[r2SCAN+rVV10] In₂GeSe (I4₁/amd): shear modulus = 28 GPa, E = 72 GPa
[r2SCAN+rVV10] CuMg₂GaTe₄ (I4̄2m): shear modulus = 18 GPa, E = 47 GPa
[r2SCAN+rVV10] GaS₂ (C2/m): shear modulus = 24 GPa, E = 60 GPa
[r2SCAN] ZrTaBe₄ (F4̄3m): shear modulus = 104 GPa, E = 248 GPa
[r2SCAN] Ru₄Rh₃ (P6₃/m): shear modulus = 159 GPa, E = 407 GPa
[r2SCAN] LiTc₃As₂ (C2/m): shear modulus = 43 GPa, E = 105 GPa
[r2SCAN] TaTc (Pm3̄m): shear modulus = 142 GPa, E = 364 GPa
[r2SCAN] Zn₂GeSiAs₄ (I4̄): shear modulus = 46 GPa, E = 114 GPa
[r2SCAN+rVV10] Ca₂Pd₂Sn (C2/c): shear modulus = 26 GPa, E = 69 GPa
[PBEsol] CoNi₇Si₈ (P1̄): shear modulus = 88 GPa, E = 230 GPa
[r2SCAN+D4] SmBi2O4Br (P4/mmm): shear modulus = 42 GPa, E = 105 GPa
[r2SCAN+rVV10] CsSbSe₂ (P1̄): shear modulus = 9 GPa, E = 24 GPa
[r2SCAN] PdO2 (P-3m1): shear modulus = 41 GPa, E = 101 GPa
[r2SCAN] KAu2Cd4 (I4/mmm): shear modulus = 17 GPa, E = 47 GPa
[r2SCAN+rVV10] ordered GeTe₀.₇₅Se₀.₂₅ (R3m): shear modulus = 26 GPa, E = 64 GPa
[PBEsol] Sc₂CoSi₂ (C2/m): shear modulus = 84 GPa, E = 207 GPa
[r2SCAN+U+rVV10] 3R-cuprous ferrite: shear modulus = 49 GPa, E = 134 GPa
[r2SCAN] KNbTeO₆ (P3̄1c): shear modulus = 25 GPa, E = 64 GPa; vs expt.: KNbTeO6 (phase not stated): shear modulus = 80.6 GPa (ceramic, 298 K), Young's modulus = 196 GPa (ceramic, 298 K)
[r2SCAN] ZrWSi (Pnma): shear modulus = 114 GPa, E = 288 GPa
[r2SCAN+rVV10] LaGeSbO₆ (P312): shear modulus = 65 GPa, E = 170 GPa
[r2SCAN] LuHfN₂ (R3̄m): shear modulus = 179 GPa, E = 428 GPa
[r2SCAN] ZnBe3Se4 (P-43m): shear modulus = 47 GPa, E = 117 GPa
[r2SCAN+rVV10] CdZn₂Se₃ (Imm2): shear modulus = 23 GPa, E = 62 GPa
[r2SCAN] Ca₃Pd₇Si₄ (C2/m): shear modulus = 44 GPa, E = 118 GPa
[r2SCAN+U] ZnMnSnO₄ (P4₁22): shear modulus = 62 GPa, E = 165 GPa
[r2SCAN+rVV10] Sc₃Cd₂In (P3̄m1): shear modulus = 35 GPa, E = 91 GPa
[r2SCAN+rVV10] calcite-type scandium borate: shear modulus = 87 GPa, E = 225 GPa
[r2SCAN] Ca₂Cu₁₂Zn₅ (R3̄m): shear modulus = 41 GPa, E = 109 GPa
[r2SCAN] Ba₂CrSbO₆ (P6₃/mmc): shear modulus = 91 GPa, E = 225 GPa
[r2SCAN] Ta₄NbMo₃ (Pmmm): shear modulus = 57 GPa, E = 156 GPa
[PBEsol] Zr4C3N (R-3m): shear modulus = 182 GPa, E = 436 GPa
[r2SCAN] BaPd5Sn3 (Cmcm): shear modulus = 22 GPa, E = 62 GPa